| crystal | system | functional | remark | gas-phase electronic contribution to the activation free energy at 25 °C [kJ mol⁻¹] | contribution of implicit solvation to the free energy of activation at 25 °C [kJ mol⁻¹] | ΔZPVE term in ΔG‡ (25 °C) [kJ mol⁻¹] | finite-temperature enthalpy correction to the Gibbs free energy barrier (without ZPVE) at 25 °C [kJ mol⁻¹] | contribution of the entropy of activation to ΔG‡ at 25 °C (−TΔS‡) [kJ mol⁻¹] |
|---|---|---|---|---|---|---|---|---|
| InCl₂(H₂O)-AsH₂ + Br₂ reaction in water (In–As bond oxidation, cluster model of InAs) | 3 extra explicit waters, c(etchant) = 1 mol/L, oxidation in one step | ωB97M-V/SMD//B3LYP-D4 | this method missed its lab check; rough, as its top isn't a saddle; the metal has fewer neighbors than in many solids, so may react far more easily than its film; the metal may hold too few waters; ωB97M-V's barriers on metals are below measured ones | -118.2 | 67.7 | 7.9 | 0.3 | 58.1 |
| Al-N hydrolysis step in acidic wet etching of AlN (modeled by the Al(OH)₂(H₂O)-NHAl(OH)₂(H₂O) cluster) with aqueous H₃O⁺ | explicit solvation by 3 extra waters, 1 molar etchant, hydrolytic mechanism | ωB97M-V/SMD//B3LYP-D4 | this method missed its lab check; the metal has fewer neighbors than in many solids, so may react far more easily than its film; the metal may hold too few waters; ωB97M-V's barriers on metals are below measured ones; forms with a further bridge, which can be much lower, were left out | 49.5 | 29.6 | -14.6 | 0.8 | -3.4 |